DFT results

Crystal, Space group, Case, Theory, Result
Fe5Co4Pt, P4/mmm, +2.4% uniaxial strain along [001], DFT-PBEsol, total magnetic moment per atom 2.07 μB/atom
rhombohedral Ag1 Gd1 O2, "R-3m, no. 166", -, DFT-HSE06, largest local spin magnetic moment μ_spin 6.839 Bohr magnetons